First-principles data

N(CH$_3$)$_2$-precovered Mo(321) (3.6 N(CH$_3$)$_2$ per nm²) with adsorbed SiH$_3$SiH$_2$, cell cross-section 1.11 nm^2 | rev-vdW-DF2 (remark: an adsorbed state may be short-lived) | minimum adsorbate–surface Si–Mo distance: 2.48 Å | minimum adsorbate–surface H–Mo distance: 1.85 Å | maximum Si-H bond length within the adsorbate: 1.70 Å | Si–Si bond length in the adsorbate: 2.36 Å